Calculated properties

crystal & system & method & remark & standard deviation among sites neighboring voids of the formation energy of the defect with charge 0 [eV] \\
\hline
an interstitial N2 molecule in amorphous Ga-Zn oxide (Ga:Zn = 1:2) & Fermi level at the conduction band minimum, against N2 gas & DD-PBE0 & a learned potential made the glass; not checked against measurements; without dispersion & 0.28 \\
molecular O₂ at an interstitial site in a-In-Zn-O (In:Zn atomic ratio 1:1) & electron chemical potential at the CBM, O₂ gas reservoir & DD-PBE0 & a learned potential made the glass; not checked against measurements, and a related check on crystals missed; without dispersion & 0.38 \\